## trimethylsilylated α-cristobalite SiO$_2$(101) (2.4 OSiMe3/nm², 2.4 OH/nm²), C atom (in a molecule with no bond to the surface; bonded to 3 H and C; 0.5 Å below the adsorbate-free surface's top heavy atom) of intact adsorbed Hf(MeCp)2Me(OMe), coverage 0.61 per nm²
r2SCAN ΔSCF on r2SCAN+rVV10 geometries results
remark: its lab check passed, but had no case like this; one of several forms of this termination
C 1s BE (vs. E$_{vac}$ of the adsorbate-free surface, one-point calibration to experiment): 289.10 eV

## hydroxylated α-Al$_2$O$_3$ (0001) facet with bridge-bonded OH at a surface concentration of 15.3/nm², C atom (in C2CoO2; bonded to O and Co; one of 2 alike) of the adsorbed product of the step O-H* + CoCp(CO)2 → O-Co(CO)2* + CpH, coverage 0.73 per nm²
PBEsol ΔSCF on r2SCAN+rVV10 geometries results
remark: its lab check passed, but had no case like this; the product may have lower forms; less sure, as electrons probably drifted into a level that the hole pulls down
C 1s BE (vs. E$_{vac}$ of the adsorbate-free surface, one-point calibration to experiment): 291.29 eV

## HfO$_2$($\bar{1}$11) (monoclinic, hydroxylated, 2.3 terminal OH + 2.3 bridging OH + 2.3 H$_2$O per nm²), C atom (bonded to 3 H and Si; one of 3 alike) of intact adsorbed SiMe3Cl, coverage 0.76 per nm²
PBEsol ΔSCF on r2SCAN+rVV10 geometries results
remark: its lab check passed, but had no case like this
C 1s BE (vs. E$_{vac}$ of the adsorbate-free surface, one-point calibration to experiment): 289.72 eV

## adsorbate-free Si(111) (2×2) surface with adatoms and rest atoms, C atom (bonded to 3 H and C) of intact adsorbed acetic acid, coverage 0.65 per nm²
r2SCAN ΔSCF on r2SCAN+rVV10 geometries results
remark: the real surface's full reconstruction is left out; at best metastable, as a reacted form is lower; a bond of the surface opens
C 1s BE (vs. E$_{vac}$ of the adsorbate-free surface, one-point calibration to experiment): 289.66 eV

## Si$_3$N$_4$(0001) (β phase, NH$_2$: 6.0 nm⁻², NH: 6.0 nm⁻²), C atom (in a molecule with no bond to the surface; bonded to O and 2 C; one of 2 alike) of intact adsorbed 2,2,6,6-tetramethyl-3,5-heptanedione (enol), coverage 0.67 per nm²
HSE06 ΔSCF on r2SCAN+rVV10 geometries results
remark: its lab check passed, but had no case like this; less sure, as electrons probably drifted into a level that the hole pulls down
C 1s BE (vs. E$_{vac}$ of the adsorbate-free surface, one-point calibration to experiment): 291.81 eV

## GaN(10$\bar{1}$0) (clean surface), C atom (in C6H16NSi; bonded to 3 H and C; C-C 1.54 Å; one of 3 alike) of reacted SiH3(NiPr2) (split into C6H16NSi (on Ga and N) and H (on Ga)), coverage 1.01 per nm²
HSE06 ΔSCF on r2SCAN+rVV10 geometries results
remark: its lab check passed, but had no case like this; other products may be lower
C 1s BE (vs. E$_{vac}$ of the adsorbate-free surface, one-point calibration to experiment): 290.48 eV